CeCu3Mn4O12 (Im-3), (100) surface by r²SCAN => specific surface energy 1.4 J/m2
Fe3Sr8N8 (#12), (110) surface by r²SCAN => specific surface energy 0.8 J/m2
B33 NiHf by r²SCAN => shear modulus 35 GPa, elastic modulus 97 GPa
SnCdCu2SeS3 (#8) by r2SCAN+rVV10 => mean atomic volume 22 Å³ per atom
LaNiB3O7 (Cmme), gap: HSE06, wavelength: 589, thickness: 500 by r2SCAN+U with independent particles and HSE06's gap => spread in the absorption edge across light polarizations 0.27 eV, α(589 nm) 0.00 per μm, theoretical maximum solar cell efficiency for a film 500 nm thick 0.0 %, ion-clamped dielectric constant within the independent-particle approximation (IPA) 3.43, νd 57.7
Al7Cu5Gd (#44) by r²SCAN => maximum atomic magnetic moment μ_max 7.12 μB, spontaneous magnetization 0.00 T, absolute spin polarisation at the Fermi level 0.00 %, E(lowest non-FM order) − E(FM) -10 meV per magnetic atom
PdCs2As2 (#63) by HSE => computed direct band gap 1.86 eV, computed E_gap with SO coupling 1.46 eV
chalcopyrite CdSiP2 by HSE06 with spin-orbit coupling where it matters, averaged at 300 K, over all directions => average hole effective mass (HSE06) 0.45 m₀; vs lab value: hole mass = 0.7 m_e (chalcopyrite)